First-principles data

Within r2SCAN+U, the (001) surface of SrV2O(PO4)2 (Pnma) (ending in O over O and VO2P, from the bulk band edges) is found to have an electron affinity of 5.1 eV.
Within HSE06 hybrid DFT, a (10-1)-oriented surface of Ti3Sn5S12 (Pm, no. 6) (outermost layer Sn, subsurface S, 2 S and Sn, from the bulk band edges) is found to have an electron affinity of 3.7 eV.
Within r2SCAN meta-GGA, a (001)-oriented surface of Cd3BeS4 (I-42m, no. 121) (outermost layer a half layer of Cd, subsurface 2 S, from the bulk band edges) is found to have an electron affinity of 3.6 eV.
The (110) surface of Pb3SnTe4 (P4/mmm) (ending in Pb3SnTe4 over Pb3SnTe4, from the bulk band edges) was studied in HSE06 hybrid DFT, where its electron affinity equals 3.6 eV.
A (110)-oriented surface of magnesium chromate (C2/m, no. 12) (outermost layer a half layer of O, subsurface a half layer of O and Cr, from the bulk band edges) was studied in r2SCAN meta-GGA, where its electron affinity equals 6.0 eV.
Within HSE06 hybrid DFT, a (010)-oriented surface of lithium sodium carbonate (P1, no. 1) (outermost layer Na, subsurface O, from the bulk band edges) is found to have an electron affinity of -0.8 eV.
A (001)-oriented surface of AgCoPO4 (P-1, no. 2) (outermost layer O, subsurface P, from the bulk band edges) was studied in HSE06 hybrid DFT, where its electron affinity equals 3.8 eV.
Within r2SCAN meta-GGA, the (100) surface of matlockite-type BaClF (P4/nmm) (ending in half a plane of BaClF over BaClF, from the bulk band edges) is found to have an electron affinity of 0.7 eV.
Within HSE06 hybrid DFT, a (100)-oriented surface of ordered BeTe0.5Se0.5 (P-4m2, no. 115) (outermost layer BeTe, subsurface BeSe, from the bulk band edges) is found to have an electron affinity of 3.4 eV.
The (101) surface of Tl5Se2I (I4/mcm) (ending in half a plane of Tl over Se, from the bulk band edges) was studied in r2SCAN+rVV10, where its electron affinity equals 3.2 eV.
Within r2SCAN+rVV10, a (110)-oriented surface of rubidium hexachlorostannate (Fm-3m, no. 225) (outermost layer 2 Cl, subsurface Rb2SnCl2, from the bulk band edges) is found to have an electron affinity of 4.8 eV.
The (0001) surface of Ca3Mg2Cu2Sb4 (P-3m1) (ending in Mg over Sb, from the bulk band edges) was studied in HSE06 hybrid DFT, where its electron affinity equals 2.3 eV.
Within r2SCAN meta-GGA, a (110)-oriented surface of AgGaSeS (Cc, no. 9) (outermost layer Ag, subsurface Se, from the bulk band edges) is found to have an electron affinity of 4.2 eV.
A (011)-oriented surface of nickel molybdate (Cmcm, no. 63) (outermost layer 3 O, subsurface O, from the bulk band edges) was studied in r2SCAN+U, where its electron affinity equals 4.5 eV.
A (10-1)-oriented surface of C7H14AgF3O3S4Si (P21, no. 4) (outermost layer F, subsurface 2 H (out of H4F), a half layer of H2C4O2, O, H2F (out of H4F), SF, S, C and 2 H, from the bulk band edges) was studied in HSE06 hybrid DFT, where its electron affinity equals 1.6 eV.
Within r2SCAN meta-GGA, a (11-1)-oriented surface of ordered CdSiAs0.5P1.5 (C2, no. 5) (outermost layer P, subsurface Si, from the bulk band edges) is found to have an electron affinity of 4.0 eV.
Within r2SCAN meta-GGA, a (12-1)-oriented surface of euclase (BeAlSiO4(OH)) (outermost layer Be (out of BeO3), subsurface 2 O, BeH, 3 O (out of BeO3) and O, from the bulk band edges) is found to have an electron affinity of 1.5 eV.
A (011)-oriented surface of KTb2CuS4 (Cmcm, no. 63) (outermost layer S, subsurface K and Tb, from the bulk band edges) was studied in r2SCAN meta-GGA (remark: 4f levels left out), where its electron affinity equals 3.0 eV.
Within r2SCAN meta-GGA, a (110)-oriented surface of sodium triniobate (Ibam, no. 72) (outermost layer O, subsurface O and 2 O, from the bulk band edges) is found to have an electron affinity of 5.7 eV.
A (010)-oriented surface of β-barium metaphosphate (outermost layer O, subsurface P and 2 O, from the bulk band edges) was studied in r2SCAN meta-GGA, where its electron affinity equals 2.8 eV.
The (011) surface of Zr6O11 (Pmm2) (ending in O over 2 Zr, from the bulk band edges) was studied in HSE06 hybrid DFT, where its electron affinity equals 2.5 eV.
Within r2SCAN meta-GGA, the (101) surface of Sr7GeN6 (Pbcn) (ending in Sr over Sr and SrN, from the bulk band edges) is found to have an electron affinity of 0.7 eV.
A (11-20)-oriented surface of Cu3TeS3Cl (R3m, no. 160) (outermost layer Cu, subsurface 2 S, from the bulk band edges) was studied in r2SCAN meta-GGA, where its electron affinity equals 4.6 eV.
The (100) surface of Ba3GeO5 (I4/mcm) (ending in Ba over 2 O, from the bulk band edges) was studied in HSE06 hybrid DFT, where its electron affinity equals -0.5 eV.